Co(CO)$_{4}$* → Co(CO)$_{3}$* + CO* on the (110) face of CoAl, Al/Co-terminated, with 4.4 CO nm⁻² preadsorbed, cell cross-section 0.91 nm^2 / harmonic transition-state theory on rev-vdW-DF2 (remark: this method missed its lab check on clean surfaces' barriers; no saddle, as the path falls straight to the products; may be too fast, as any rise to the separated fragments isn't counted) / log10 of the reactive sticking coefficient at 300 °C, neglecting site blocking by the layer: 0.0
an uncharged 180° domain wall in an SnS-type monolayer of Ge2SSe (Ge and S above, Ge and Se below), started on a row with an upper metal, two walls per 6 cells / r2SCAN+rVV10 (remark: not checked against measurements; the wall may be at a saddle, and functionals differ widely) / domain-wall energy per unit length (negative when stripes are favoured): 217.98 meV/Å / maximum polar displacement within a domain as a fraction of the single-domain value: 1.08
Br-covered Mo(100) at a coverage of 2.5 Br atoms/nm², starting from the clean surface, reaction 1/2 Br2(g) → Br(surface), 0.79 nm^2 surface supercell / r2SCAN+rVV10 (remark: this method missed its lab check; r2SCAN+rVV10's magnetism here may be an artefact) / mean ΔE$_{rxn}$ from zero up to this coverage: -3.28 eV / mean energy change of the reaction on going from 1.3 nm⁻² to this coverage: -3.31 eV
amorphous Si$_{2}$N$_{2}$O terminated with 1.7 NH$_{2}$, 3.4 OH and 3.4 NH per nm², B atom (bonded to 3 Cl, and to O of the surface) of intact adsorbed BCl3, 0.85 nm⁻² coverage / r2SCAN ΔSCF on r2SCAN+rVV10 geometries (remark: not checked against measurements; one small patch, and a learned potential made the glass; the surface is metastable, as it has a lower form; a bond of the surface opens) / B 1s CLS relative to B coordinated to 3 Cl in an isolated BCl$_{3}$ molecule: -2.81 eV / B 1s CLS in the initial-state approximation, relative to B bonded to 3 Cl in an isolated BCl$_{3}$ molecule: -1.70 eV / screening contribution to the B 1s binding energy shift with respect to B bound to 3 Cl atoms in gaseous BCl$_{3}$: -1.11 eV